Computed values

r2SCAN meta-GGA gives the (110) surface of FeTaO4 (I41md) (remark: on (110), next to Fe, O and Ta) a r2SCAN dissociative adsorption energy of H$_2$ (adjacent fragments) of 0.15 eV.
r2SCAN meta-GGA predicts that ZrSc$_3$N$_3$(100) (I-43m, no. 217) (remark: on (100), next to Sc and Zr) has a r2SCAN dissociative adsorption energy of H$_2$ (adjacent fragments) of -1.46 eV.